zinc-blende GaAs, iridium interstitial defect (Irᵢ), charge +2, spin 1/2, about Cs symmetry, nucleus: As with 4 Ga at 2.45 to 2.46 Å, 6.16 Å from the atom with the most spin, mean of 2 alike by HSE06 (remark: the isotropic part lacks core polarization; in a test radical the isotropic part was over 25% off the all-electron value) => isotropic part of the ⁷⁵As hyperfine interaction 38.7 MHz, axial hyperfine interaction parameter b for ⁷⁵As (where A∥ = a + 2b) 6.03 MHz